Simulation summary

Q: What does DFT (r2SCAN) give for TiRhSn (space group Cm) (remark: signs depend on the cell's orientation)?
A: The piezoelectric strain coefficient (d11) is -6.6 pC/N, the piezoelectric strain coefficient (d12) is 7.5 pC/N, the piezoelectric strain coefficient (d13) is 1.9 pC/N, the piezoelectric strain coefficient (d15) is 9.6 pC/N, the piezoelectric strain coefficient (d24) is 9.8 pC/N and the piezoelectric strain coefficient (d26) is 19.8 pC/N.